Relaxed structures from a DFT study of interstitial Ti at the Lomer edge dislocation in Ge (Fd-3m)

They can include metastable forms and reference structures, such as a clean host or a free molecule. Learned potentials proposed many of the starting structures, and made any amorphous part.

The defect in the dipole's cell (Ge560Ti, charge +2, net moment 1.6 μB), relaxed in r2SCAN:
561
Lattice="19.962 -20.1924 -2.0262 19.9653 20.1924 1.9898 0 0 16.0607" pbc="T T T"
Ge 20.051 -18.034 -0.019
Ge 22.155 -16.591 -0.023
Ge 18.173 -16.547 -0.021
Ge 20.494 -12.269 -0.021
Ge 24.503 -12.271 -0.025
Ge 16.593 -12.208 -0.016
Ge 12.656 -12.09 -0.015
Ge 26.574 -10.85 -0.026
Ge 14.662 -10.769 -0.016
Ge 18.565 -10.79 -0.018
Ge 22.504 -10.818 -0.024
Ge 8.645 -6.78 -0.007
Ge 12.639 -6.78 -0.013
Ge 16.52 -6.612 -0.016
Ge 20.395 -6.491 -0.022
Ge 24.438 -6.449 -0.026
Ge 28.629 -6.346 -0.027
Ge 32.707 -6.342 -0.029
Ge 10.642 -5.483 -0.01
Ge 6.779 -5.272 -0.008
Ge 14.506 -5.272 -0.012
Ge 18.354 -5.054 -0.019
Ge 22.339 -5.034 -0.022
Ge 26.47 -5.017 -0.027
Ge 34.843 -4.962 -0.031
Ge 30.676 -4.818 -0.029
Ti 25.978 -1.769 -0.037
Ge 9.389 -1.321 -0.01
Ge 11.878 -1.321 -0.009
Ge 5.637 -0.826 -0.004
Ge 15.614 -0.824 -0.015
Ge 1.611 -0.746 -0.002
Ge 19.619 -0.747 -0.019
Ge 28.259 -0.739 -0.025
Ge 37.503 -0.689 -0.036
Ge 23.392 -0.578 -0.019
Ge 33.399 -0.55 -0.032
Ge 23.967 -2.019 1.939
Ge 19.689 -19.442 1.989
Ge 22.338 -15.157 1.985
Ge 18.36 -15.13 1.988
Ge 20.398 -13.696 1.986
Ge 24.426 -13.738 1.983
Ge 16.523 -13.577 1.993
Ge 10.641 -9.434 1.997
Ge 14.663 -9.428 1.991
Ge 18.565 -9.397 1.99
Ge 22.504 -9.364 1.983
Ge 26.579 -9.347 1.981
Ge 30.625 -9.349 1.984
Ge 8.627 -8.111 2
Ge 12.656 -8.111 1.995
Ge 16.59 -7.982 1.992
Ge 20.492 -7.915 1.988
Ge 24.512 -7.919 1.981
Ge 28.601 -7.844 1.99
Ge 10.639 -4.182 1.998
Ge 6.867 -3.913 2.001
Ge 14.411 -3.912 1.996
Ge 18.156 -3.636 1.986
Ge 22.133 -3.597 1.974
Ge 26.416 -3.515 1.98
Ge 34.985 -3.502 1.978
Ge 30.75 -3.336 2.009
Ge 8.867 -2.607 1.998
Ge 12.41 -2.607 2
Ge 5.193 -2.222 2.003
Ge 16.081 -2.217 1.992
Ge 20.032 -2.143 1.992
Ge 28.482 -2.063 2.045
Ge 37.167 -2.108 1.973
Ge 33.029 -1.971 1.981
Ge 8.272 1.967 2.001
Ge 12.995 1.97 1.997
Ge 4.108 2.11 2.005
Ge 17.152 2.12 1.996
Ge 21.14 2.228 2.038
Ge 25.067 2.232 1.975
Ge 36.064 2.226 1.973
Ge 28.809 2.585 1.991
Ge 32.385 2.617 1.985
Ge 10.632 3.24 1.999
Ge 6.302 3.494 2
Ge 14.961 3.499 1.998
Ge 19.042 3.641 2.005
Ge 23.039 3.686 2.009
Ge 26.795 3.88 1.967
Ge 34.388 3.916 1.98
Ge 30.587 4.165 1.977
Ge 8.623 7.824 1.999
Ge 12.671 7.823 1.998
Ge 16.747 7.923 1.997
Ge 20.752 7.928 1.993
Ge 24.656 7.98 1.985
Ge 28.589 8.1 1.982
Ge 10.649 9.329 1.998
Ge 14.682 9.341 1.996
Ge 18.746 9.375 1.994
Ge 22.686 9.4 1.988
Ge 26.585 9.422 1.985
Ge 30.605 9.422 1.98
Ge 24.735 13.578 1.985
Ge 16.846 13.734 1.994
Ge 20.866 13.698 1.991
Ge 22.901 15.133 1.988
Ge 18.929 15.159 1.991
Ge 20.053 -18.034 3.996
Ge 22.156 -16.59 3.993
Ge 18.176 -16.546 3.996
Ge 20.495 -12.268 3.994
Ge 24.503 -12.27 3.99
Ge 16.594 -12.207 4
Ge 12.656 -12.091 4
Ge 14.662 -10.769 3.999
Ge 18.566 -10.789 3.998
Ge 22.505 -10.816 3.991
Ge 26.572 -10.848 3.991
Ge 8.644 -6.78 4.008
Ge 12.638 -6.781 4.003
Ge 16.518 -6.612 3.999
Ge 20.395 -6.482 3.99
Ge 24.425 -6.442 3.979
Ge 28.582 -6.31 3.986
Ge 32.698 -6.34 4.002
Ge 10.641 -5.483 4.005
Ge 6.779 -5.272 4.008
Ge 14.505 -5.273 4.004
Ge 18.351 -5.053 3.995
Ge 22.336 -5.02 3.991
Ge 26.41 -4.954 4.018
Ge 34.834 -4.96 3.988
Ge 30.66 -4.821 4.02
Ge 9.393 -1.319 4.005
Ge 11.883 -1.319 4.007
Ge 5.638 -0.826 4.012
Ge 15.635 -0.822 4
Ge 1.61 -0.747 4.014
Ge 19.665 -0.739 4
Ge 23.701 -0.65 3.989
Ge 37.502 -0.689 3.981
Ge 27.863 -0.571 3.974
Ge 33.403 -0.548 3.989
Ge 7.864 0.551 4.009
Ge 13.409 0.553 4.003
Ge 3.763 0.693 4.012
Ge 17.508 0.699 4
Ge 21.536 0.772 4.005
Ge 25.604 0.831 3.966
Ge 35.627 0.83 3.981
Ge 29.374 1.31 3.995
Ge 31.866 1.317 3.985
Ge 10.639 4.774 4.007
Ge 6.435 4.956 4.008
Ge 14.842 4.959 4.007
Ge 18.891 5.058 4.015
Ge 22.871 5.084 4.014
Ge 26.729 5.252 3.977
Ge 34.478 5.274 3.987
Ge 30.602 5.473 3.983
Ge 8.591 6.307 4.008
Ge 12.687 6.307 4.007
Ge 16.806 6.465 4.009
Ge 20.837 6.51 4.008
Ge 24.727 6.612 3.994
Ge 28.598 6.762 3.985
Ge 32.603 6.77 3.981
Ge 14.697 10.838 4.007
Ge 18.756 10.823 4.003
Ge 22.69 10.792 3.996
Ge 26.587 10.762 3.993
Ge 24.662 12.209 3.993
Ge 12.69 12.348 4.012
Ge 16.758 12.271 4.004
Ge 20.764 12.273 3.998
Ge 23.089 16.549 3.997
Ge 19.115 16.592 4
Ge 21.214 18.039 3.995
Ge 19.688 -19.442 6.003
Ge 22.338 -15.156 6.001
Ge 18.362 -15.128 6.004
Ge 20.4 -13.694 6.001
Ge 24.427 -13.737 5.998
Ge 16.523 -13.578 6.007
Ge 10.639 -9.438 6.013
Ge 14.662 -9.429 6.007
Ge 18.566 -9.393 6.004
Ge 22.505 -9.358 5.995
Ge 26.574 -9.341 5.996
Ge 30.614 -9.336 5.995
Ge 8.628 -8.11 6.016
Ge 12.654 -8.113 6.01
Ge 16.589 -7.982 6.007
Ge 20.493 -7.909 6
Ge 24.509 -7.908 5.996
Ge 28.585 -7.825 5.999
Ge 10.64 -4.182 6.013
Ge 6.868 -3.912 6.016
Ge 14.414 -3.911 6.01
Ge 18.162 -3.638 6.003
Ge 22.146 -3.591 6
Ge 26.267 -3.464 6.005
Ge 34.962 -3.494 5.993
Ge 30.63 -3.243 5.997
Ge 8.868 -2.607 6.013
Ge 12.412 -2.607 6.014
Ge 5.192 -2.223 6.019
Ge 16.087 -2.219 6.007
Ge 20.039 -2.149 6.005
Ge 24.054 -2.094 5.991
Ge 37.155 -2.107 5.988
Ge 28.254 -1.966 5.998
Ge 32.992 -1.968 5.993
Ge 8.273 1.967 6.016
Ge 13.003 1.968 6.011
Ge 4.108 2.11 6.02
Ge 17.171 2.115 6.009
Ge 21.189 2.172 6.011
Ge 25.157 2.215 5.992
Ge 36.068 2.226 5.989
Ge 28.834 2.603 5.997
Ge 32.387 2.604 5.995
Ge 10.637 3.238 6.014
Ge 6.303 3.494 6.016
Ge 14.973 3.494 6.012
Ge 19.083 3.609 6.01
Ge 23.079 3.643 6.003
Ge 26.83 3.906 5.995
Ge 34.388 3.91 5.992
Ge 30.609 4.175 5.993
Ge 8.621 7.825 6.016
Ge 12.671 7.823 6.016
Ge 16.746 7.925 6.016
Ge 20.754 7.929 6.013
Ge 24.66 7.981 6.001
Ge 28.588 8.095 5.994
Ge 10.648 9.328 6.019
Ge 14.681 9.342 6.016
Ge 18.746 9.376 6.013
Ge 22.688 9.4 6.004
Ge 26.588 9.424 6.001
Ge 30.603 9.419 5.993
Ge 24.734 13.578 6.001
Ge 16.84 13.738 6.01
Ge 20.864 13.699 6.007
Ge 22.9 15.133 6.003
Ge 18.926 15.16 6.007
Ge 20.052 -18.034 8.011
Ge 22.156 -16.59 8.007
Ge 18.176 -16.546 8.01
Ge 20.497 -12.265 8.009
Ge 24.502 -12.268 8.005
Ge 16.595 -12.206 8.013
Ge 12.656 -12.091 8.019
Ge 14.662 -10.768 8.016
Ge 18.567 -10.786 8.012
Ge 22.506 -10.81 8.006
Ge 26.57 -10.846 8.003
Ge 8.644 -6.78 8.023
Ge 12.638 -6.781 8.017
Ge 16.517 -6.612 8.014
Ge 20.393 -6.484 8.009
Ge 24.427 -6.442 8.005
Ge 28.563 -6.299 8.003
Ge 32.671 -6.313 8.001
Ge 10.641 -5.483 8.021
Ge 6.778 -5.272 8.023
Ge 14.505 -5.273 8.018
Ge 18.351 -5.055 8.011
Ge 22.334 -5.025 8.008
Ge 34.824 -4.957 7.999
Ge 26.399 -4.949 8.004
Ge 30.621 -4.778 8.002
Ge 9.394 -1.319 8.02
Ge 11.886 -1.319 8.021
Ge 5.638 -0.826 8.027
Ge 15.64 -0.823 8.014
Ge 1.609 -0.747 8.029
Ge 19.675 -0.741 8.012
Ge 23.717 -0.678 8.009
Ge 37.499 -0.689 7.995
Ge 27.834 -0.548 8.006
Ge 33.397 -0.549 7.998
Ge 7.864 0.55 8.024
Ge 13.413 0.552 8.017
Ge 3.763 0.692 8.027
Ge 17.517 0.695 8.014
Ge 21.557 0.758 8.011
Ge 25.603 0.826 8.009
Ge 35.624 0.828 7.996
Ge 29.368 1.316 8.002
Ge 31.861 1.316 8.002
Ge 10.641 4.773 8.021
Ge 6.436 4.957 8.024
Ge 14.848 4.956 8.019
Ge 18.908 5.041 8.014
Ge 22.895 5.057 8.011
Ge 26.74 5.265 8.005
Ge 34.477 5.271 8
Ge 30.609 5.475 8.002
Ge 8.591 6.307 8.022
Ge 12.691 6.304 8.021
Ge 16.819 6.453 8.017
Ge 20.853 6.492 8.014
Ge 24.731 6.611 8.008
Ge 28.609 6.769 8.005
Ge 32.607 6.773 8
Ge 14.693 10.84 8.025
Ge 18.752 10.829 8.016
Ge 22.691 10.793 8.011
Ge 26.588 10.763 8.008
Ge 24.662 12.209 8.008
Ge 12.686 12.348 8.031
Ge 16.753 12.275 8.018
Ge 20.763 12.274 8.013
Ge 23.086 16.55 8.012
Ge 19.107 16.594 8.015
Ge 21.21 18.039 8.011
Ge 19.689 -19.442 10.018
Ge 22.337 -15.156 10.015
Ge 18.36 -15.129 10.018
Ge 20.399 -13.694 10.015
Ge 24.426 -13.737 10.012
Ge 16.524 -13.576 10.02
Ge 10.641 -9.434 10.028
Ge 14.663 -9.428 10.023
Ge 18.566 -9.394 10.021
Ge 22.505 -9.359 10.017
Ge 26.574 -9.341 10.011
Ge 30.614 -9.337 10.008
Ge 8.627 -8.111 10.031
Ge 12.656 -8.11 10.026
Ge 16.59 -7.982 10.023
Ge 20.493 -7.91 10.018
Ge 24.509 -7.909 10.014
Ge 28.586 -7.826 10.005
Ge 10.64 -4.182 10.028
Ge 6.867 -3.912 10.03
Ge 14.414 -3.912 10.025
Ge 18.162 -3.638 10.018
Ge 22.146 -3.591 10.015
Ge 26.267 -3.464 10.003
Ge 34.961 -3.494 10.005
Ge 30.631 -3.243 10.007
Ge 8.868 -2.607 10.027
Ge 12.413 -2.607 10.029
Ge 5.192 -2.223 10.034
Ge 16.087 -2.22 10.022
Ge 20.039 -2.149 10.02
Ge 24.054 -2.094 10.027
Ge 37.155 -2.108 10.002
Ge 28.254 -1.966 10.012
Ge 32.992 -1.969 10.004
Ge 8.273 1.967 10.031
Ge 13.003 1.968 10.024
Ge 4.108 2.11 10.035
Ge 17.171 2.114 10.02
Ge 21.188 2.173 10.01
Ge 25.157 2.215 10.024
Ge 36.069 2.226 10.002
Ge 28.833 2.602 10.006
Ge 32.386 2.604 10.01
Ge 10.636 3.238 10.027
Ge 6.303 3.494 10.03
Ge 14.973 3.493 10.025
Ge 19.082 3.61 10.019
Ge 23.079 3.643 10.021
Ge 26.83 3.905 10.016
Ge 34.388 3.91 10.007
Ge 30.609 4.174 10.012
Ge 8.62 7.827 10.028
Ge 12.669 7.826 10.026
Ge 16.75 7.92 10.019
Ge 20.754 7.929 10.013
Ge 24.661 7.981 10.015
Ge 28.588 8.095 10.016
Ge 10.643 9.334 10.027
Ge 14.686 9.334 10.024
Ge 18.746 9.375 10.019
Ge 22.688 9.399 10.017
Ge 26.588 9.424 10.015
Ge 30.604 9.419 10.012
Ge 24.733 13.579 10.016
Ge 16.833 13.74 10.025
Ge 20.861 13.7 10.021
Ge 22.898 15.133 10.018
Ge 18.922 15.16 10.021
Ge 20.051 -18.034 12.026
Ge 22.155 -16.59 12.022
Ge 18.173 -16.546 12.025
Ge 20.495 -12.268 12.025
Ge 24.503 -12.27 12.02
Ge 16.593 -12.208 12.029
Ge 12.656 -12.09 12.034
Ge 14.662 -10.769 12.031
Ge 18.565 -10.79 12.027
Ge 22.504 -10.816 12.021
Ge 26.572 -10.848 12.017
Ge 8.644 -6.78 12.038
Ge 12.639 -6.78 12.033
Ge 16.518 -6.611 12.03
Ge 20.394 -6.483 12.027
Ge 24.426 -6.443 12.03
Ge 28.583 -6.312 12.019
Ge 32.699 -6.342 11.999
Ge 10.641 -5.483 12.036
Ge 6.778 -5.273 12.037
Ge 14.505 -5.272 12.033
Ge 18.351 -5.053 12.028
Ge 22.336 -5.021 12.024
Ge 26.411 -4.956 11.989
Ge 34.835 -4.962 12.009
Ge 30.661 -4.823 11.982
Ge 9.393 -1.319 12.035
Ge 11.883 -1.32 12.036
Ge 5.638 -0.826 12.041
Ge 15.635 -0.823 12.029
Ge 1.61 -0.747 12.043
Ge 19.664 -0.739 12.024
Ge 37.502 -0.689 12.009
Ge 23.698 -0.649 12.028
Ge 27.863 -0.573 12.037
Ge 33.404 -0.549 12.008
Ge 7.863 0.551 12.039
Ge 13.409 0.553 12.032
Ge 3.763 0.692 12.042
Ge 17.508 0.699 12.029
Ge 21.534 0.772 12.017
Ge 35.627 0.829 12.01
Ge 29.374 1.309 12.008
Ge 31.866 1.316 12.019
Ge 10.639 4.774 12.034
Ge 6.435 4.957 12.038
Ge 14.842 4.958 12.029
Ge 18.893 5.056 12.015
Ge 22.871 5.084 12.008
Ge 26.73 5.252 12.033
Ge 34.478 5.275 12.012
Ge 30.602 5.473 12.021
Ge 8.59 6.307 12.035
Ge 12.687 6.306 12.031
Ge 16.808 6.462 12.026
Ge 20.837 6.51 12.019
Ge 24.728 6.612 12.022
Ge 28.599 6.762 12.026
Ge 32.603 6.77 12.018
Ge 14.695 10.836 12.026
Ge 18.754 10.823 12.028
Ge 22.689 10.792 12.024
Ge 26.587 10.762 12.023
Ge 24.661 12.208 12.022
Ge 12.688 12.346 12.022
Ge 16.756 12.271 12.029
Ge 20.763 12.273 12.027
Ge 23.086 16.55 12.027
Ge 19.107 16.594 12.029
Ge 21.21 18.038 12.025
Ge 25.603 0.831 12.052
Ge 19.689 -19.442 14.033
Ge 22.337 -15.157 14.031
Ge 18.359 -15.13 14.034
Ge 20.398 -13.696 14.031
Ge 24.426 -13.738 14.028
Ge 16.522 -13.578 14.037
Ge 10.64 -9.433 14.043
Ge 14.663 -9.428 14.038
Ge 18.565 -9.397 14.035
Ge 22.504 -9.364 14.03
Ge 26.579 -9.347 14.026
Ge 30.625 -9.349 14.02
Ge 8.627 -8.11 14.046
Ge 12.656 -8.11 14.041
Ge 16.59 -7.982 14.038
Ge 20.492 -7.915 14.031
Ge 24.512 -7.919 14.029
Ge 28.602 -7.844 14.016
Ge 10.639 -4.182 14.043
Ge 6.867 -3.913 14.045
Ge 14.411 -3.912 14.041
Ge 18.155 -3.636 14.035
Ge 22.13 -3.599 14.04
Ge 26.421 -3.52 14.026
Ge 34.986 -3.504 14.02
Ge 30.753 -3.338 13.993
Ge 8.867 -2.608 14.042
Ge 12.41 -2.607 14.045
Ge 5.193 -2.222 14.049
Ge 16.08 -2.217 14.038
Ge 20.031 -2.144 14.032
Ge 28.485 -2.065 13.966
Ge 37.167 -2.108 14.017
Ge 33.03 -1.972 14.016
Ge 8.271 1.967 14.046
Ge 12.995 1.969 14.038
Ge 4.107 2.11 14.05
Ge 17.153 2.119 14.033
Ge 21.141 2.227 13.985
Ge 25.066 2.233 14.042
Ge 36.064 2.226 14.018
Ge 28.809 2.584 14.011
Ge 32.385 2.617 14.02
Ge 10.632 3.24 14.042
Ge 6.302 3.494 14.045
Ge 14.961 3.499 14.038
Ge 19.044 3.639 14.026
Ge 23.039 3.687 14.014
Ge 26.796 3.88 14.044
Ge 34.389 3.916 14.019
Ge 30.587 4.165 14.027
Ge 8.621 7.825 14.043
Ge 12.671 7.822 14.039
Ge 16.747 7.923 14.036
Ge 20.753 7.928 14.032
Ge 24.656 7.98 14.031
Ge 28.589 8.1 14.028
Ge 10.648 9.328 14.038
Ge 14.682 9.34 14.037
Ge 18.746 9.375 14.037
Ge 22.686 9.4 14.032
Ge 26.585 9.422 14.031
Ge 30.605 9.422 14.026
Ge 24.734 13.578 14.03
Ge 16.841 13.736 14.037
Ge 20.864 13.698 14.036
Ge 22.899 15.133 14.033
Ge 18.926 15.159 14.035
Ge 23.957 -2.014 14.079
Ge 13.397 0.556 16.048
Ge 17.478 0.706 16.045
Ge 25.418 0.847 16.039
Ge 35.625 0.826 16.026
Ge 21.36 0.902 16.042
Ge 29.403 1.348 16.032
Ge 31.887 1.337 16.032
Ge 14.841 4.958 16.048
Ge 18.895 5.056 16.045
Ge 22.869 5.075 16.042
Ge 26.734 5.263 16.035
Ge 34.476 5.272 16.03
Ge 30.601 5.472 16.032
Ge 12.686 6.307 16.049
Ge 16.807 6.463 16.047
Ge 20.84 6.509 16.044
Ge 24.724 6.609 16.039
Ge 28.603 6.769 16.036
Ge 32.602 6.768 16.03
Ge 14.697 10.837 16.046
Ge 18.755 10.823 16.045
Ge 22.689 10.792 16.04
Ge 26.587 10.762 16.038
Ge 24.661 12.208 16.038
Ge 12.69 12.348 16.043
Ge 16.758 12.272 16.046
Ge 20.764 12.273 16.043
Ge 23.089 16.549 16.042
Ge 19.115 16.591 16.044
Ge 21.214 18.038 16.04
Ge 7.863 0.551 16.054
Ge 3.763 0.693 16.057
Ge 10.639 4.774 16.051
Ge 6.435 4.956 16.053
Ge 8.59 6.307 16.051
